{"formula": "clean Ge(001)-(2×1) surface", "case": "reaction Si2H6(g) → SiH3* + SiH3* (dissociative adsorption; the two halves go to the two atoms of one dimer) at whichever two nearby dimer atoms give the lowest path (bare Ge and bare Ge), slab model with a 2.56 nm² lateral cell", "xc": "RPBE//r2SCAN+rVV10", "remark": "not checked against measurements", "adsorption energy before reaction (negative if bound) [eV]": 0.38, "reaction energy (from the separated reactants to the product) [eV]": -1.04}
{"formula": "dimer-reconstructed Si(100)-(2×1) surface with each dimer atom capped by one F", "case": "etch step (*Si)2(*SiF)Si• + SF6(g) → (*Si)2(*SiF)SiF + SF5(g) (the dangling bond taking F from SF6), periodic surface cell, 1.18 nm² in area", "xc": "HSE06-D3(BJ)//r2SCAN+rVV10 with a ωB97M-V cluster correction", "remark": "not checked against measurements", "adsorption energy before reaction (negative if bound) [eV]": -0.23, "reaction energy (from the separated reactants to the separated products) [eV]": -1.28}
{"formula": "low-cristobalite SiO2(101) with 4.9 single silanol groups per square nanometre", "case": "reaction O-SiH3* + H2O2 → O-SiH2(OH)* + H2O (oxidant's insertion; following O-H* + SiH3(NiPr2) → O-SiH3* + HNiPr2; the grafted Si is bonded to one O of the surface), slab model with a 1.63 nm² lateral cell", "xc": "r2SCAN+rVV10", "remark": "not checked against measurements", "adsorption energy before reaction (negative if bound) [eV]": -0.70, "reaction energy (from the separated reactants to the separated products) [eV]": -5.05, "reaction energy (from the separated reactants to the adsorbed products, before desorption) [eV]": -5.51, "desorption energy of the gaseous product [eV]": 0.46}
{"formula": "bare β-Si3N4(0001) slab", "case": "etch step COF2(g) → COF (on 1 N and 1 Si) + F (on 1 Si) (COF2 breaking its C-F bond), simulation box with 1.50 nm² in-plane area", "xc": "r2SCAN+rVV10", "remark": "not checked against measurements; the path starts from an adduct; the surface is metastable, as it has a lower form", "adsorption energy before reaction (negative if bound) [eV]": -3.18}
{"formula": "Si(001) surface with a 2×1 surface unit cell and Cl termination", "case": "reaction AsH3(g) + Cl* → AsH2* + HCl(g) (exchange with a surface group; the two bonds swap partners) at a surface Ge atom next to Ge, slab model with a 2.36 nm² lateral cell", "xc": "ωB97M-V//r2SCAN+rVV10", "remark": "not checked against measurements", "adsorption energy before reaction (negative if bound) [eV]": -0.15, "reaction energy (from the separated reactants to the separated products) [eV]": -0.07, "reaction energy (from the separated reactants to the adsorbed products, before desorption) [eV]": 0.06}